Computed values

| Formula | Symmetry | Functional | Density [g/cm³] | Energy above competing phases [meV/atom] | Cohesive energy [eV/atom] | States at Fermi level [per eV per atom] |
|---|---|---|---|---|---|---|
| RaLa2SnOS | P4/nmm | r2SCAN+rVV10 | 6.28 | 28 | 5.43 | 0.16 |